Computed values

hydroxylated monoclinic HfO2(-111), with 2.3 terminal OH and 2.3 bridging OH per nm², surface Hf atom (bonded to 6 O, and to N of the adsorbate; 1.5 Å below the adsorbate-free surface's top heavy atom; one of 2 alike) beside the adsorbed product of the step O-H* + W(NtBu)2(NMe2)2 → O-W(NtBu)2(NMe2)* + HNMe2, coverage 0.76 per nm²; PBEsol ΔSCF on r²SCAN+rVV10 geometries (remark: its lab check passed, but had no case like this; the product may have lower forms; less sure for a transition metal in a compound); binding energy offset of the hafnium 4f7/2 photoemission peak from the substrate's own peak: 0.00 eV